Computed values

Within HSE06 with spin–orbit coupling, the junction between Al0.75In0.25P and Ga0.875Al0.125As on a (001) GaAs substrate is found to have a CBO (Ga0.875Al0.125As relative to Al0.75In0.25P) of 0.147 eV, a VBO (Al0.75In0.25P relative to Ga0.875Al0.125As) of -0.757 eV, a theoretical Eg(In0.25Al0.75P) of 2.05 eV and a theoretical Eg(Al0.125Ga0.875As) of 1.44 eV.

the junction between Ga0.5625In0.4375As and GaAs on a (001) GaAs substrate was studied in HSE06 with spin–orbit coupling, where its CBO (GaAs relative to Ga0.5625In0.4375As) equals 0.357 eV, its VBO (Ga0.5625In0.4375As relative to GaAs) equals 0.163 eV, its theoretical Eg(In0.4375Ga0.5625As) equals 0.784 eV and its theoretical Eg(GaAs) equals 1.30 eV.

Within a dielectric-dependent hybrid with spin–orbit coupling, the junction between LaY0.5In0.5O3 and BaZrO3 on a (001) LaSc0.75Lu0.25O3 substrate (remark: this method failed a lab check: barrier for electrons) is found to have a CBO (BaZrO3 relative to LaY0.5In0.5O3) of -1.57 eV.

the junction between InAs and AlSb on a (001) InAs0.6875P0.3125 substrate was studied in HSE06 with spin–orbit coupling, where its CBO (AlSb relative to InAs) equals 1.26 eV, its VBO (InAs relative to AlSb) equals -0.257 eV, its theoretical Eg(InAs) equals 0.310 eV and its theoretical Eg(AlSb) equals 1.32 eV. Experiment gives the interface of AlSb with InAs a conduction band offset of 1.35 eV (AlSb's edge is the higher, 300 K) and a valence band offset of 0.18 eV (in size, film, strained InAs grown on AlSb, X-ray photoemission spectroscopy).

the junction between In0.25Al0.1875Ga0.5625As and Al0.4375Ga0.5625As0.9375Sb0.0625 on a (001) GaAs substrate was studied in HSE06 with spin–orbit coupling, where its CBO (Al0.4375Ga0.5625As0.9375Sb0.0625 relative to In0.25Al0.1875Ga0.5625As) equals 0.389 eV, its VBO (In0.25Al0.1875Ga0.5625As relative to Al0.4375Ga0.5625As0.9375Sb0.0625) equals 0.112 eV, its theoretical Eg(In0.25Al0.1875Ga0.5625As) equals 1.26 eV and its theoretical Eg(Al0.4375Ga0.5625As0.9375Sb0.0625) equals 1.77 eV.

the junction between InP0.8125As0.1875 and In0.5Al0.5As0.75P0.25 on a (001) InP substrate was studied in HSE06 with spin–orbit coupling, where its CBO (In0.5Al0.5As0.75P0.25 relative to InP0.8125As0.1875) equals 0.417 eV, its VBO (InP0.8125As0.1875 relative to In0.5Al0.5As0.75P0.25) equals 0.00487 eV, its theoretical Eg(InAs0.1875P0.8125) equals 1.17 eV and its theoretical Eg(In0.5Al0.5As0.75P0.25) equals 1.59 eV.

Within HSE06 with spin–orbit coupling, the junction between In0.4375Ga0.5625As0.625Sb0.375 and InP0.4375As0.5625 on a (110) InAs substrate is found to have a CBO (InP0.4375As0.5625 relative to In0.4375Ga0.5625As0.625Sb0.375) of -0.0974 eV, a VBO (In0.4375Ga0.5625As0.625Sb0.375 relative to InP0.4375As0.5625) of 0.464 eV, a theoretical Eg(In0.4375Ga0.5625As0.625Sb0.375) of 0.182 eV and a theoretical Eg(InAs0.5625P0.4375) of 0.548 eV.

Within HSE06 with spin–orbit coupling, the junction between Ga0.5In0.5Sb and In0.375Al0.375Ga0.25As0.5Sb0.5 on a (001) GaSb substrate is found to have a CBO (In0.375Al0.375Ga0.25As0.5Sb0.5 relative to Ga0.5In0.5Sb) of -0.0364 eV, a VBO (Ga0.5In0.5Sb relative to In0.375Al0.375Ga0.25As0.5Sb0.5) of 0.548 eV, a theoretical Eg(In0.5Ga0.5Sb) of 0.328 eV and a theoretical Eg(In0.375Al0.375Ga0.25As0.5Sb0.5) of 0.839 eV.

the junction between Ga0.5In0.5P and In0.5625Al0.4375As0.5P0.5 on a (001) In0.5625Al0.4375As0.5P0.5 substrate was studied in HSE06 with spin–orbit coupling, where its CBO (In0.5625Al0.4375As0.5P0.5 relative to Ga0.5In0.5P) equals 0.121 eV, its VBO (Ga0.5In0.5P relative to In0.5625Al0.4375As0.5P0.5) equals 0.103 eV, its theoretical Eg(In0.5Ga0.5P) equals 1.60 eV and its theoretical Eg(In0.5625Al0.4375As0.5P0.5) equals 1.83 eV.

Within HSE06 with spin–orbit coupling, the junction between In0.3125Ga0.6875As0.375P0.625 and Ga0.5625Al0.4375As on a (001) In0.125Al0.875As substrate is found to have a CBO (Ga0.5625Al0.4375As relative to In0.3125Ga0.6875As0.375P0.625) of 0.286 eV, a VBO (In0.3125Ga0.6875As0.375P0.625 relative to Ga0.5625Al0.4375As) of 0.0149 eV, a theoretical Eg(In0.3125Ga0.6875As0.375P0.625) of 1.46 eV and a theoretical Eg(Al0.4375Ga0.5625As) of 1.76 eV.

the junction between Sn0.125Ge0.875 and Ge0.90625Si0.09375 on a (001) Ge0.96875Sn0.03125 substrate was studied in HSE06 with spin–orbit coupling, where its CBO (Ge0.90625Si0.09375 relative to Sn0.125Ge0.875) equals 0.163 eV, its VBO (Sn0.125Ge0.875 relative to Ge0.90625Si0.09375) equals 0.255 eV and its theoretical Eg(Si0.09375Ge0.90625) equals 0.723 eV.

Within HSE06 with spin–orbit coupling, the junction between Si and Ge0.5Si0.5 on a (001) Ge0.5Si0.5 substrate is found to have a CBO (Ge0.5Si0.5 relative to Si) of 0.440 eV, a VBO (Si relative to Ge0.5Si0.5) of -0.268 eV, a theoretical Eg(Si) of 0.793 eV and a theoretical Eg(Si0.5Ge0.5) of 0.965 eV. When the interface of Si with Si0.5Ge0.5 is measured, the conduction band offset is 60 meV (in size, film, 298 K, superlattice layers thicker than critical thickness, approximate, I-V transport) and the valence band offset is 360 meV (Si0.5Ge0.5's edge is the higher, film, strained, on unstrained Si (y = 0), error 60 meV, in situ x-ray photoemission).

Within HSE06 with spin–orbit coupling, the junction between Zn0.5625Mg0.4375S0.6875Se0.3125 and Al0.3125Ga0.6875P0.6875Sb0.3125 on a (110) Ge substrate (remark: this method failed a lab check: barrier for electrons) is found to have a CBO (Al0.3125Ga0.6875P0.6875Sb0.3125 relative to Zn0.5625Mg0.4375S0.6875Se0.3125) of 0.142 eV.

Within HSE06 with spin–orbit coupling, the junction between GaP0.875As0.125 and Al0.8125Ga0.1875As0.875P0.125 on a (001) GaAs substrate is found to have a CBO (Al0.8125Ga0.1875As0.875P0.125 relative to GaP0.875As0.125) of 0.0758 eV, a VBO (GaP0.875As0.125 relative to Al0.8125Ga0.1875As0.875P0.125) of 0.277 eV, a theoretical Eg(GaAs0.125P0.875) of 1.61 eV and a theoretical Eg(Al0.8125Ga0.1875As0.875P0.125) of 1.97 eV.

Within a dielectric-dependent hybrid with spin–orbit coupling, the junction between KNb0.5Ta0.5O3 and PbSnO3 on a (001) KNb0.5Ta0.5O3 substrate (remark: this method failed a lab check: barrier for electrons) is found to have a CBO (PbSnO3 relative to KNb0.5Ta0.5O3) of 0.376 eV.

Within HSE06 with spin–orbit coupling, the junction between Ga0.8125In0.1875Sb and In0.25Al0.75As0.6875Sb0.3125 on a (001) InAs substrate is found to have a CBO (In0.25Al0.75As0.6875Sb0.3125 relative to Ga0.8125In0.1875Sb) of 0.155 eV, a VBO (Ga0.8125In0.1875Sb relative to In0.25Al0.75As0.6875Sb0.3125) of 0.681 eV, a theoretical Eg(In0.1875Ga0.8125Sb) of 0.439 eV and a theoretical Eg(In0.25Al0.75As0.6875Sb0.3125) of 1.27 eV.

the junction between β-Ga1.75Al0.25O3 and β-Al0.75In0.5Ga0.75O3 on a (010) β-Al0.75In0.5Ga0.75O3 substrate was studied in a dielectric-dependent hybrid with spin–orbit coupling, where its CBO (β-Al0.75In0.5Ga0.75O3 relative to β-Ga1.75Al0.25O3) equals -0.159 eV, its theoretical Eg(β-Ga1.75Al0.25O3) equals 5.06 eV and its theoretical Eg(β-Al0.75In0.5Ga0.75O3) equals 4.95 eV.

Zn0.3125Cd0.6875Se/Cd0.4375Mg0.5625S0.9375Se0.0625 on InP(001) was studied in HSE06 with spin–orbit coupling, where its CBO (Cd0.4375Mg0.5625S0.9375Se0.0625 relative to Zn0.3125Cd0.6875Se) equals 0.601 eV, its VBO (Zn0.3125Cd0.6875Se relative to Cd0.4375Mg0.5625S0.9375Se0.0625) equals 0.884 eV, its theoretical Eg(Zn0.3125Cd0.6875Se) equals 1.56 eV and its theoretical Eg(Cd0.4375Mg0.5625S0.9375Se0.0625) equals 3.04 eV.

the junction between SrSnO3 and SrTiO3 on a (001) AgTaO3 substrate was studied in a dielectric-dependent hybrid with spin–orbit coupling (remark: this method failed a lab check: barrier for electrons), where its CBO (SrTiO3 relative to SrSnO3) equals -0.206 eV.

the junction between Cd0.4375Zn0.5625S and Zn0.6875Mg0.3125S0.5625Se0.4375 on a (001) MgS0.6875Se0.3125 substrate was studied in HSE06 with spin–orbit coupling, where its CBO (Zn0.6875Mg0.3125S0.5625Se0.4375 relative to Cd0.4375Zn0.5625S) equals 0.431 eV, its VBO (Cd0.4375Zn0.5625S relative to Zn0.6875Mg0.3125S0.5625Se0.4375) equals -0.0505 eV, its theoretical Eg(Zn0.5625Cd0.4375S) equals 2.49 eV and its theoretical Eg(Zn0.6875Mg0.3125S0.5625Se0.4375) equals 2.88 eV.

Within HSE06 with spin–orbit coupling, the junction between Ga0.375Al0.625Sb and Ga0.5Al0.5Sb on a (001) AlSb substrate is found to have a CBO (Ga0.5Al0.5Sb relative to Ga0.375Al0.625Sb) of -0.0647 eV, a VBO (Ga0.375Al0.625Sb relative to Ga0.5Al0.5Sb) of -0.0641 eV, a theoretical Eg(Al0.625Ga0.375Sb) of 1.29 eV and a theoretical Eg(Al0.5Ga0.5Sb) of 1.16 eV.

Within HSE06 with spin–orbit coupling, the junction between Ga0.6875In0.3125As and GaAs on a (001) Ga0.6875In0.3125As substrate is found to have a CBO (GaAs relative to Ga0.6875In0.3125As) of 0.236 eV, a VBO (Ga0.6875In0.3125As relative to GaAs) of -0.0753 eV, a theoretical Eg(In0.3125Ga0.6875As) of 0.793 eV and a theoretical Eg(GaAs) of 0.954 eV.

Within HSE06 with spin–orbit coupling, the junction between ZnTe0.625S0.375 and Hg0.375Mg0.625S0.8125Te0.1875 on a (001) InP substrate is found to have a CBO (Hg0.375Mg0.625S0.8125Te0.1875 relative to ZnTe0.625S0.375) of -0.771 eV, a VBO (ZnTe0.625S0.375 relative to Hg0.375Mg0.625S0.8125Te0.1875) of 0.749 eV, a theoretical Eg(ZnS0.375Te0.625) of 1.85 eV and a theoretical Eg(Hg0.375Mg0.625S0.8125Te0.1875) of 1.83 eV.

Within HSE06 with spin–orbit coupling, the junction between GaSb and Al0.25In0.75As on a (001) GaSb substrate is found to have a CBO (Al0.25In0.75As relative to GaSb) of -0.573 eV, a VBO (GaSb relative to Al0.25In0.75As) of 0.615 eV, a theoretical Eg(GaSb) of 0.589 eV and a theoretical Eg(In0.75Al0.25As) of 0.631 eV.